Compound  Symmetry  Theory  Volume [Å³ per atom]
MgHf2Ir3  P4/mmm  GGA-PBEsol  16.4
H4NI  P4/nmm  rVV10  13.5
ordered SrCuSb0.5As0.5  Imma  SevenNet-l3i5 (machine-learned potential)  24.6
Mo2Ir5Pt  Amm2  MACE-MPA-0 (machine-learned potential)  14.6
Cd3Hg9S10Se2  Pm  PET-OMAD-S (machine-learned potential)  25.7
Ba2LiAgCu2As4  P-4m2  r²SCAN  21.2
BaN3Cl  P21/m  HSE  19.6
La4Au3Li  Pmm2  GGA-PBEsol  26.7
SrPb2F6  Immm  HSE  17.2
ordered Sn2CdTe1.5S1.5  Amm2  HSE  27.5
Au2Ni3Sn2  R-3m  MACE-MPA-0 (machine-learned potential)  16.3
Ti2MoP2  P4/mbm  PET-OMAD-S (machine-learned potential)  13.7
YP5 (yttrium pentaphosphide)  P21/m  r²SCAN  20.5
RbGeO6I  P312  SevenNet-0 (machine-learned potential)  16.3
MgSe (magnesium selenide)  Cm  GGA-PBEsol  26.1
ZrTiN  Pmmn  r2SCAN+SOC  14.5